compound  space group  case  functional  volume [Å³/atom]
GdGeKS$_{4}$  No. 4  -  PBE+U  26.7
ordered AlAs$_{0.2}$Sb$_{0.8}$  No. 160  (0001) biaxial strain, ε = -1%  PET-OMat-S (machine-learned potential)  28.4